DFT results

compound	system	theory	remark	result
the aqueous reaction H10F2N4Si4 (SMILES F[Si]1(F)N[SiH2]N[SiH2]N[SiH2]N1) + H3PO4 → SiF2(OP(O)(OH)2)(NHSiH2NHSiH2NHSiH2NH2)	undissociated molecules at 1 mol/L in pure water, no explicit solvent	ωB97M-V/C-PCM//B3LYP-D4	checked against only a few measurements	Gibbs energy of reaction at 25 °C -28.7 kJ/mol
aq. reaction producing CH<sub>3</sub>COOH + SiF<sub>3</sub>(OSiH<sub>2</sub>SiH<sub>3</sub>) from CH<sub>3</sub>C(O)OOH + SiF<sub>3</sub>(SiH<sub>2</sub>SiH<sub>3</sub>)	1 M undissociated species in pure water, implicit solvent only	r²SCAN-D4/SMD//B3LYP-D4	checked against only a few measurements	Gibbs energy of reaction at 25 °C -510.8 kJ/mol
aqueous reaction NH2OH + H15FOSi10 (SMILES O[Si]1(F)[SiH]2[SiH2][SiH]3[SiH2][SiH]([SiH2]2)[SiH2][SiH]1[SiH2]3) → H18FNO2Si10 (SMILES NO[Si](O)(F)[SiH]1[SiH2][SiH]2[SiH2][SiH2][SiH2][SiH]([SiH2]2)[SiH2]1)	1 M undissociated species in pure water, implicit solvent only	PBE0-D3(BJ)/SMD//B3LYP-D4	checked against only a few measurements	Gibbs energy of reaction at 25 °C -46.0 kJ/mol
aq. reaction producing H<sub>2</sub>O + GeF(OH)(SiH<sub>3</sub>)(OSiH<sub>3</sub>) from H<sub>2</sub>O<sub>2</sub> + GeF(OH)(SiH<sub>3</sub>)<sub>2</sub>	1 M undissociated species in pure water, implicit solvent only	ωB97M-V/SMD//B3LYP-D4	checked against only a few measurements	Gibbs energy of reaction at 25 °C -455.3 kJ/mol; electronic energy of reaction -468.3 kJ/mol